First-principles data

Calculations on Na substituting for Ir in IrO2 (P42/mnm) (1 in 8) with rMS-RPBEl yield a DOS near E<sub>F</sub> (about ±0.4 eV) of 0.526 states/eV per atom.

With r2SCAN+SOC, we obtain for a neutral V<sub>In</sub> center in LaPd<sub>3</sub>In<sub>2</sub> (P6<sub>3</sub>/mmc, hexagonal) (calculated in a cell of 36 atoms) a DOS near E<sub>F</sub> (about ±0.4 eV) of 0.523 states/eV per atom.

With PBEsol, we obtain for a neutral V<sub>Ta</sub> center (site 3 of 4) in TiTa<sub>4</sub>NbC<sub>6</sub> (P3m1, trigonal) (calculated in a cell of 48 atoms) a DOS near E<sub>F</sub> (about ±0.4 eV) of 0.302 states/eV per atom.

With HSEsol, we obtain for Ba<sub>3</sub>Cu<sub>4</sub>P<sub>4</sub> (P-3m1, trigonal) a DOS near E<sub>F</sub> (about ±0.4 eV) of 0.326 states/eV per atom.

With r2SCAN+SOC, we obtain for Ca<sub>2</sub>PtNi<sub>3</sub> (R-3m, rhombohedral) a DOS near E<sub>F</sub> (about ±0.4 eV) of 0.735 states/eV per atom.

Calculations on a Hf<sub>Sc</sub> center in SrScSb (P4/nmm, tetragonal) (1/8 substitution) with HSE06 yield a DOS near E<sub>F</sub> (about ±0.4 eV) of 0.573 states/eV per atom.

With PBEsol, we obtain for Ca4Al3Si (Pmm2) a DOS near E<sub>F</sub> (about ±0.4 eV) of 0.610 states/eV per atom.

With r2SCAN+rVV10, we obtain for a Co<sub>Cu</sub> center (site 1 of 4) in Mg<sub>3</sub>ZrCu<sub>8</sub> (P3m1, trigonal) (1/24 substitution) a DOS near E<sub>F</sub> (about ±0.4 eV) of 0.433 states/eV per atom, a near-E<sub>F</sub> spin polarization of -4.06 %, a M<sub>tot</sub> per cell of 1.846 μB and a largest atomic spin magnetic moment of 1.822 μB.

Calculations on Cu substituting for Nb in A15 Nb3Pt (Pm-3n) (1 in 24) with HSE06 yield a DOS near E<sub>F</sub> (about ±0.4 eV) of 0.700 states/eV per atom.

With r2SCAN, we obtain for a neutral V<sub>Hf</sub> center in Hf<sub>6</sub>NO (R-3, rhombohedral) (calculated in a cell of 32 atoms) a DOS near E<sub>F</sub> (about ±0.4 eV) of 0.569 states/eV per atom.

With PBEsol, we obtain for ε-Co<sub>3</sub>N a DOS near E<sub>F</sub> (about ±0.4 eV) of 1.246 states/eV per atom, a near-E<sub>F</sub> spin polarization of -42.70 % and a largest atomic spin magnetic moment of 0.834 μB.

With r2SCAN, we obtain for a neutral Mo vacancy (site 3 of 4) in W5Mo7 (P2/m) (24-atom cell) a DOS near E<sub>F</sub> (about ±0.4 eV) of 0.530 states/eV per atom.

With PBEsol, we obtain for a Ta<sub>Hf</sub> center in HfZrTi<sub>2</sub>N<sub>4</sub> (R-3m, rhombohedral) (1/4 substitution) a DOS near E<sub>F</sub> (about ±0.4 eV) of 0.379 states/eV per atom.

Calculations on a neutral Vac<sub>Rh</sub> center (site 3 of 3) in V<sub>3</sub>Rh<sub>5</sub> (Amm2, orthorhombic) (calculated in a cell of 32 atoms) with LAK yield a DOS near E<sub>F</sub> (about ±0.4 eV) of 0.987 states/eV per atom.

With r2SCAN, we obtain for Mg<sub>12</sub>PdIn<sub>3</sub> (P4/mmm, tetragonal) a DOS near E<sub>F</sub> (about ±0.4 eV) of 0.383 states/eV per atom.

With r2SCAN+D3(BJ)-ATM, we obtain for a neutral V<sub>Zn</sub> center (6-fold site) in SrZn<sub>2</sub>In (R3m, rhombohedral) (calculated in a cell of 32 atoms) a DOS near E<sub>F</sub> (about ±0.4 eV) of 0.469 states/eV per atom.

Calculations on PdCuP<sub>2</sub>O<sub>7</sub> (C2, monoclinic) with vdW-DF-cx (remark: not the ground state) yield a DOS near E<sub>F</sub> (about ±0.4 eV) of 0.452 states/eV per atom and a largest atomic spin magnetic moment of 0.001 μB.

Calculations on K<sub>3</sub>TiNb<sub>2</sub>O<sub>9</sub> (P-3m1, trigonal) with LDA yield a DOS near E<sub>F</sub> (about ±0.4 eV) of 0.363 states/eV per atom.

Calculations on a Zr<sub>Y</sub> center in Ba<sub>2</sub>YPdO<sub>6</sub> (Fm-3m, cubic) (1/4 substitution) with r2SCAN+SOC yield a DOS near E<sub>F</sub> (about ±0.4 eV) of 0.647 states/eV per atom.

With LDA, we obtain for a S<sub>P</sub> center in CrP (P-6m2, hexagonal) (doped with 25% sulfur) a DOS near E<sub>F</sub> (about ±0.4 eV) of 0.552 states/eV per atom.

Calculations on SnSi5C4Ge2 (Pm) with PBEsol yield a DOS near E<sub>F</sub> (about ±0.4 eV) of 0.172 states/eV per atom.

Calculations on CaPd<sub>12</sub>Sn<sub>3</sub> (P4/mmm, tetragonal) with PBEsol yield a DOS near E<sub>F</sub> (about ±0.4 eV) of 0.559 states/eV per atom, a Hill shear modulus of 55.67 GPa, a Young's modulus E in the Hill approximation of 149.5 GPa, an elastic stiffness c11 of 204.7 GPa, an elastic stiffness c12 of 134.4 GPa and an elastic stiffness c13 of 135.6 GPa.

Calculations on a neutral V<sub>Al</sub> center (next to 10 Al and 1 Co) in MnCoAl<sub>12</sub> (Amm2, orthorhombic) (calculated in a cell of 28 atoms) with r2SCAN yield a DOS near E<sub>F</sub> (about ±0.4 eV) of 0.291 states/eV per atom.

With r2SCAN, we obtain for a Co<sub>Ru</sub> center in TiRu<sub>4</sub>Al<sub>3</sub> (I4/mmm, tetragonal) (1/16 substitution) a DOS near E<sub>F</sub> (about ±0.4 eV) of 0.633 states/eV per atom.